| Crystal | Space group | Case | Theory | Remark | Result |
|---|---|---|---|---|---|
| gas-phase dissociative ionization e⁻ + AlCl2(SMe) → AlCl2⁺ + SMe + 2 e⁻ | - | - | B2GP-PLYP-D3(BJ)//ωB97X-D3(BJ) | not checked against measurements | minimum energy thermochemically required for the reaction at 0 K 11.56 eV |
| low-density a-InGaZnO₄ model with ρ = 4.75 g·cm⁻³ | - | H atom (of a hydroxyl; nearest O at 0.967 and 2.73 Å; its O has Ga at 1.92 Å (which has 4 O), Ga at 1.96 Å (4 O)) at an O vacancy holding two H (charge +2; as one H on metal and a hydroxyl; the missing O was bonded to 2 In and 1 Ga; nearest metals Ga at 1.7 Å, In at 2.0 Å, In at 2.4 Å, Ga at 3.3 Å and Zn at 3.8 Å) | HSE06 on r2SCAN geometries | such values missed their lab check, which had only other elements; a learned potential made the glass | C_Q (e²qQ/h) of ²H 0.298 MHz; electric-field-gradient (EFG) asymmetry η 0.10 |
| SrAu₅ | #191 | single-crystalline, (101̄0) top surface, in-plane current with I ⟂ [0001], specularity parameter p = 0 at all surfaces | r2SCAN + a Boltzmann size-effect model | not checked against measurements; its bulk resistivity comes from a calculation that missed its lab check | film resistivity ρ at t = 5 nm, T = 295 K 33.9 μΩ cm; film resistivity ρ at t = 10 nm, T = 295 K 28.7 μΩ cm; film resistivity ρ at t = 20 nm, T = 295 K 25.7 μΩ cm |
| reaction HF + SiH₂(OH)(OSiH₃) → SiH₂F(OH) + SiH₃(OH) in aqueous solution | - | 1 M in pure H2O, no dissociation, no explicit solvent waters | PBE0-D3(BJ)/SMD//B3LYP-D4 | checked against only a few measurements; the continuum hydrates HF too weakly | ΔG_rxn at 25 °C -26.6 kJ mol⁻¹ |
| gaseous TiMeCl | - | name: chloro(methyl)titanium | ωB97M-V//ωB97X-D3(BJ) | - | energy of the relaxed cation relative to the cation at the neutral geometry -0.26 eV |
| TDMAH adsorbed on clean Ti(0001) | - | associative (non-dissociative) adsorption at 0.84 nm⁻² | r2SCAN+rVV10 | may include a change of the slab's magnetic state; the slab's magnetism is unchecked; the slab's magnetism is probably much exaggerated; at best metastable, as a reacted form is lower in r2SCAN+rVV10 | shortest Hf_ads–Ti_surf bond distance 2.88 Å; shortest H_ads–Ti_surf bond distance 2.17 Å; shortest N_ads–Ti_surf bond distance 2.13 Å; largest change in Hf-N bond length on adsorption 0.210 Å; largest change in C-H bond length on adsorption 0.036 Å; largest change in C-N bond length on adsorption 0.032 Å |
| HCOO* → CO₂* + H* on Ru(0001) | - | - | RPBE//rev-vdW-DF2 | - | Ea from the adsorbed reactant 0.86 eV |
| layered hexagonal GaN alloyed with La (16.7% of the cation sublattice), flat layers imposed | - | lattice-matched in plane to wurtzite (0001), biaxially strained by +3%, one SQS supercell (Ga₄₀La₈N₄₈) | LDA | not checked against measurements | total energy relative to the wurtzite-structure film 353.9 meV per formula unit |
| gas-phase reaction Mg(OMe)2 → MgH(OMe) + HCHO | - | - | transition-state theory on ωB97M(2)//PBE0-D3(BJ) | not checked against measurements; the saddle lies below the separated products | decadic logarithm of k∞ in s⁻¹ at a temperature of 200 °C -3.7; decadic logarithm of k∞ in s⁻¹ at a temperature of 300 °C -0.4; decadic logarithm of k∞ in s⁻¹ at a temperature of 400 °C 1.8 |
| interstitial H in amorphous In-Ga-Zn oxide (In:Ga:Zn = 1:3:6) | - | 154-atom sample no. 1 | DD-PBE0 | a learned potential made the glass; not checked against measurements | E_CBM − ε(+1/-1) for the lowest-energy site at each q (hydride only at q = -1) 0.09 eV; +1/-1 transition level depth below the conduction band edge, from the global-minimum site of each charge state 0.22 eV |
| bare Co(0001) | - | reaction SiMe2(NMe2)2 → SiMe2(NMe2)* + NMe2* (SiMe2(NMe2)2 = bis(dimethylamino)dimethylsilane), 0.84 nm² cell | RPBE//r2SCAN+rVV10 | r2SCAN+rVV10 missed its lab check on barriers; crowded by its periodic images | activation energy from the adsorbed state 1.15 eV; transition-state energy referenced to the reactants at infinite separation 2.20 eV |
| a-TiO₂ slab with 4.1 surface OH per nm² | - | reaction O-H* + Mo(NMe2)4 → O-Mo(NMe2)3* + HNMe2 (Mo(NMe2)4 = tetrakis(dimethylamido)molybdenum), 1.46 nm² supercell, gas pressure 10 Pa | transition-state theory on rev-vdW-DF2//r2SCAN+rVV10 | this method missed its lab check on sticking probabilities; a lower path may exist; one patch of a glass that a learned potential made | log10 of the reverse rate constant in s⁻¹ at 250 °C 5.7; log10 of the fraction of impinging molecules that react at 250 °C 0.0 |
| clean C54-TiSi₂(001) surface | - | H2 adsorbed, 1.57 nm² supercell, gas pressure 10 Pa | transition-state theory on rev-vdW-DF2//r2SCAN+rVV10 | not checked against measurements; the slab has a lower form | log10 of the equilibrium fractional coverage by the intact molecule at 250 °C, ignoring reactions -6.7 |
| amorphous HfO2 with 6.7 OH per nm² | - | trimethylaluminium adsorbed, 1.19 nm² cell | ωB97M-V//r2SCAN+rVV10 | not checked against measurements; one patch of a glass that a learned potential made | E_ads of the molecule (negative = bound) -1.75 eV |
| alpha-Ge | - | complex of Al on a lattice site and C on a lattice site (Al_Ge–C_Ge), at the measured lattice, charge -1, atom: Ge with 3 Ge at 2.44 to 2.47 Å and 1 Al at 2.50 Å, 2.5 Å from the defect | HSE06 ΔSCF on r2SCAN geometries | such values missed their lab check; one k-point can split like atoms by about 0.3 eV | Ge 2p XPS chemical shift relative to the defect-free host -0.59 eV |
| transition state of the gas-phase ligand exchange Rh(acac)(cod) + Al(CH3)3 → Rh(CH3)(cod) + Al(acac)(CH3)2 | - | singlet path, step 2 of 2; acac: acetylacetonate, cod: 1,5-cyclooctadiene | ωB97X-D3(BJ) | - | absolute frequency of the imaginary mode 72 cm^-1; Rh–Al bond length (additional bond between the reactants) 2.61 Å; Mayer bond order of the additional Rh–Al bond between the two reactants 0.24; Σq_Hirshfeld (atoms of reactant 1) 0.23 e |